First-principles data

C substituting for Se in free-standing monolayer 2H-WSe2 by HSE → stable defect charge q (E_F = midgap) 0.00 e, maximum stable defect charge q_max 0.00 e, minimum stable defect charge q_min -1 e
Cr substituting for Mo in free-standing monolayer 2H-MoS2 by dielectric-dependent range-separated hybrid r2SCAN → stable defect charge q (E_F = midgap) 0.00 e, maximum stable defect charge q_max 1 e, minimum stable defect charge q_min -1 e